First-principles data

| formula | symmetry | system | functional | remark | result |
|---|---|---|---|---|---|
| SbFeO2F2 | #15 | biaxially strained by -1% in the (100) plane | LDA | doubtful: the k-points may have missed a band edge, or a crossing of bands | hole mass (harmonic mean over directions) 1.482 m_e |
| WZrO5 | #107 | - | SCAN | doubtful | hole mass (harmonic mean over directions) 1.581 m_e |
| ZnPtSe2 | #12 | - | PBE | doubtful: the gap is so narrow that the bands may be inverted | hole mass (harmonic mean over directions) 0.477 m_e |
| Ga2In2SSe3 | #156 | - | vdW-DF | - | hole mass (harmonic mean over directions) 0.437 m_e |
| AgNa3S2 | #72 | - | r2SCAN | - | hole mass (harmonic mean over directions) 1.281 m_e |
| Al2YLaO6 | #155 | +1.2% strain applied along the [11-20] axis | LDA | doubtful: the cells may differ in a second way, such as a distortion that only some of them made, so their differences needn't come from the stated change | hole mass (harmonic mean over directions) 1.030 m_e |
| SnGe3Si2N8 | #6 | [001]–[010] shear strain: +6.75% | PBE | doubtful | hole mass (harmonic mean over directions) 1.958 m_e |
| Sc2YLaO6 | #164 | - | LDA | doubtful | hole mass (harmonic mean over directions) 1.642 m_e |
| Ni3Y2LuSb3 | #156 | +1% strain applied along the [11-20] axis | PBE | doubtful: the gap is so narrow that the bands may be inverted | hole mass (harmonic mean over directions) 0.226 m_e |
| beta-mercury(I) molybdate | - | - | rev-vdW-DF2 | - | hole mass (harmonic mean over directions) 0.830 m_e |
| AlInSc3N5 | #107 | biaxially strained by +3% in the (110) plane | PBE | - | hole mass (harmonic mean over directions) 0.348 m_e |
| ZnMgO2 | #59 | +1.2% strain applied along the [001] axis | PBE | - | hole mass (harmonic mean over directions) 1.348 m_e; energy relative to the unstrained cell 0.932 meV/atom; uniaxial stress, positive in tension 2.668 GPa |
| Mg2CdZn3O6 | P3m1 | +1% biaxial strain in the (0001) plane | PBE | - | hole mass (harmonic mean over directions) 0.776 m_e; energy relative to the unstrained cell 1.286 meV/atom; mean in-plane stress, positive in tension 1.689 GPa |
| AlGaN2 | #8 | biaxially strained by +2% in the (010) plane | PBE | - | hole mass (harmonic mean over directions) 0.574 m_e; energy relative to the unstrained cell 10.37 meV/atom; mean in-plane stress, positive in tension 7.425 GPa |
| Li2CO3 | C2/m | - | r2SCAN | doubtful | hole mass (harmonic mean over directions) 2.615 m_e |
| PbF4 (lead(IV) fluoride) | - | free-standing 2D crystal | r2SCAN+SOC | - | hole mass (harmonic mean over directions) 1.921 m_e |
| AlSc3N4 | #6 | lattice fixed to that of In3AlN4 | r2SCAN+D3(BJ) | doubtful | hole mass (harmonic mean over directions) 2.474 m_e |
| SnZrPb2O6 | #99 | - | AM05 | - | hole mass (harmonic mean over directions) 1.110 m_e |
| baddeleyite (zirconium(IV) oxide) | - | - | LDA | doubtful | hole mass (harmonic mean over directions) 2.562 m_e |
| Al4P3As | #160 | - | PBE+D3(BJ) | - | hole mass (harmonic mean over directions) 0.348 m_e; shear modulus (Hill average) 46.71 GPa; Young's modulus (Hill average) 118.2 GPa; elastic constant C11 155.6 GPa; elastic constant C12 52.92 GPa |
| Cd5S3Se2 | R3m | +2% biaxial strain in the (0001) plane | LDA | - | hole mass (harmonic mean over directions) 0.172 m_e; energy relative to the unstrained cell 6.217 meV/atom; mean in-plane stress, positive in tension 1.925 GPa |
| Pb2ZrTiO6 (lead zirconate titanate 50/50) | #87 | biaxially strained by +3% in the (001) plane | mBJ | - | hole mass (harmonic mean over directions) 0.694 m_e |
| AlIn3N4 | #6 | - | LDA | - | hole mass (harmonic mean over directions) 0.178 m_e |
| TiSnS4 | Imma | - | LAK | - | hole mass (harmonic mean over directions) 0.331 m_e |
| Hf3ZrO8 | #115 | lattice fixed to that of ZrTi3O8 | optB88-vdW | doubtful | hole mass (harmonic mean over directions) 0.972 m_e |
| SnSi5C6 | #156 | +3% strain applied along the [11-20] axis | LDA | - | hole mass (harmonic mean over directions) 0.614 m_e; energy relative to the unstrained cell 12.19 meV/atom; uniaxial stress, positive in tension 11.48 GPa |
| Al3Ga3In2N8 | #6 | biaxially strained by -1% in the (001) plane | r2SCAN | - | hole mass (harmonic mean over directions) 0.667 m_e; energy relative to the unstrained cell 3.105 meV/atom; mean in-plane stress, positive in tension -3.998 GPa |
| CuCrO2 (copper(I) chromite) | #12 | biaxially strained by +1% in the (001) plane | PBEsol+U | doubtful | hole mass (harmonic mean over directions) 1.881 m_e |
| HfGe2Si3N8 | #5 | (001) in-plane biaxial strain of -3%, no out-of-plane cell relaxation | r2SCAN | doubtful | hole mass (harmonic mean over directions) 1.429 m_e |
| SnTiSr2O6 | #87 | (001) in-plane biaxial strain of +1%, no out-of-plane cell relaxation | PBEsol | doubtful | hole mass (harmonic mean over directions) 1.742 m_e |
| Sb2Hf2O7 | #227 | - | PBEsol | - | hole mass (harmonic mean over directions) 1.734 m_e; shear modulus (Hill average) 76.98 GPa; Young's modulus (Hill average) 199.6 GPa; elastic constant C11 277.4 GPa; elastic constant C12 106.1 GPa |
| SnPbSSe | #38 | - | GLLB-SC | - | hole mass (harmonic mean over directions) 0.188 m_e |